Simulation summary

formula & space group & system & functional & lattice thermal conductivity (a) [W/(m K)] & lattice thermal conductivity (b) [W/(m K)] & lattice thermal conductivity (c) [W/(m K)] \\
\hline
Cd2GeP4 & Pnma & at 300 K & r²SCAN & 3.2 & 6.7 & 4.2 \\
Ge1 S2 Sn1 & Pmc2$_1$ & temp. 300 K & r2SCAN+rVV10 & 4.5 & 1.8 & 1.4 \\